DFT results

We ran r2SCAN on a neutral O vacancy (site 2 of 6) in SrAl6HfO12 in C2 (40-atom cell, from the pure elements) and found that its formation energy is 6.49 eV.

We ran r²SCANh on Bi substituting for Se (site 2 of 2) in Cd4Se3Te in P-4m2 (1 in 12) and found that its calculated electronic gap between occupied and empty levels is 0.000 eV.

When the (100) surface of KHI2 in I4/mcm (11.8 Å film) is calculated with HSE12s, the ionization potential (IP) is 6.66 eV.

When Co5Pt3Ni6 in P3m1 is calculated with HSE06 (remark: doubtful: the cells may be in different spin or electronic states, so their differences needn't come from the stated change), the N(E) within ~0.4 eV of E_F is 0.437 states/eV per atom, the spin polarization P close to the Fermi level is -45.38 % and the highest spin magnetic moment among all atomic sites is 2.220 Bohr magnetons.

We ran N12 on the orthorhombic CaMgNi2In4 (010) surface in No. 38 (4.2 Å slab) (remark: doubtful: it includes the strain energy of another functional's geometry) and found that its specific surface energy is 1.03 J m⁻².

When the monoclinic GdS2 (001) surface in No. 14 (7.8 Å slab) is calculated with HISS, the ionization potential (IP) is 6.97 eV.

When a substitutional Mo impurity at the Ti site (Mo_Ti) (13-fold site) in monoclinic ZrTi4Ir in No. 12 (substituted fraction x = 1/24) is calculated with BEEF-vdW (remark: doubtful: it includes the strain energy of another functional's geometry), the energy of substitution is -0.07 eV.

When orthorhombic In4PAsBi2 in No. 38 is calculated with r2SCAN, the calculated energy gap is 0.00 eV.

We ran PBEsol on Sc5PSe4 in I4/m and found that its bulk modulus B_0 is 90 GPa.

When the (001) surface of YScPd in Pnma (16.6 Å film) is calculated with WC, the workfunction is 2.09 eV.

When the orthorhombic Rb2PdO2 (010) surface in No. 71 (6.1 Å slab) is calculated with r2SCAN, the calculated minimum direct band gap is 0.701 eV.

We ran PET-MAD-S 1.6 (machine-learned potential) on a neutral Ti-on-Te antisite defect (Ti_Te) (next to 3 Hf) in a sheet of Hf2TiSe2Te4 (supercell size: 27 atoms, reference: pure elements) and found that its formation energy is 3.45 eV.

We ran HSE06 on the cubic ScZrRh2 (110) surface in No. 225 (6.8 Å slab) (remark: doubtful: it includes the strain energy of another functional's geometry) and found that its specific surface energy is 1.60 J m⁻².

We ran r2SCAN on a neutral missing O atom (v_O) in a sheet of CuAsO2 (supercell size: 32 atoms, reference: pure elements) and found that its formation energy is 3.54 eV.

When a substitutional Sb impurity at the Sn site (Sb_Sn) (4-fold site) in rhombohedral Pt2AgSn4 in No. 166 (substituted fraction x = 1/16) is calculated with r2SCAN, the N(E) within ~0.4 eV of E_F is 0.347 states/eV per atom.

We ran HISS on rhombohedral Y4Ag2ZnAl in No. 166 and found that its calculated energy gap is 0.00 eV.

When a substitutional Sr impurity at the Rb site (Sr_Rb) in tetragonal Rb2VCl4Br2 in No. 139 (substituted fraction x = 1/8) is calculated with r2SCAN, the cell parameter a is 7.053 angstrom and the unit-cell edge length c is 10.52 angstrom.

We ran r2SCAN on a film with its surfaces parallel to the (010) planes of Ni5Al (~11 Å slab cut parallel to {110} of the cubic parent structure, with Pt occupying the outermost Ni sites) and found that its calculated energy gap is 0.00 eV.

When trigonal ZrPtS3Te in No. 156 is calculated with SCAN+rVV10 (remark: doubtful: it includes the strain energy of another functional's geometry), the enthalpy of formation is -1.15 eV per atom.

We ran HSE06+D3(BJ) on trigonal Pt2PdSe6 in No. 162 and found that its N(E) within ~0.2 eV of E_F is 0.149 states/eV per atom.

We ran WC on orthorhombic B2AsP in No. 26 (remark: doubtful: it includes the strain energy of another functional's geometry) and found that its energy relative to the composition-weighted average of BP and BAs in their P63mc forms is 7.823 meV per atom.

When monoclinic Cu2ZnGa2Se4S in No. 8 is calculated with r2SCAN, the enthalpy of formation is -0.64 eV per atom.

We ran PBEsol on rhombohedral La4InGa3 in No. 166 and found that its N(E) within ~0.2 eV of E_F is 0.620 states/eV per atom, its Hill shear modulus is 26.20 GPa, its E_VRH is 68.22 GPa, its C11 is 101.2 GPa, its C12 is 42.93 GPa and its C13 is 27.90 GPa.

We ran HSE06 on Cl substituting for O in Ba2LaRuO6 in R-3 (1 in 18) (remark: not the ground state) and found that its calculated electronic gap between occupied and empty levels is 0.429 eV, its M_tot per cell is 8 Bohr magnetons and its highest spin magnetic moment among all atomic sites is 2.206 Bohr magnetons.